First-principles data

compound  case  functional  remark  result
LaAlO3 glass  reaction La-O + H2O → La-OH + H-O of one molecule with one La-O bond, at one 2.5 Å bond picked as typical, with the attacked La bonded to 8 O, and the leaving O to 1 Al and 3 La at angles of 92°, 98° and 104° to the bond, in the product  r2SCAN+rVV10  a learned potential made the glass; other bonds change too; the attacked bond doesn't fully break  Bader charge of the attacked La 2.14 e; Bader charge of the leaving O -1.46 e; Bader charge of the molecule's O -1.37 e; Bader charge of the transferred H 0.61 e
La2Si2O7 glass  reaction La-O + HF → La-F + H-O of one molecule with one La-O bond, at one 2.51 Å bond picked as typical, with the attacked La bonded to 7 O, and the leaving O to 1 Si and 2 La at angles of 97° and 136° to the bond, in the product  r2SCAN+rVV10  a learned potential made the glass; other bonds change too; the molecule falls apart with no barrier  Bader charge of the attacked La 2.23 e; Bader charge of the leaving O -1.52 e; Bader charge of the molecule's F -0.79 e; Bader charge of the transferred H 0.69 e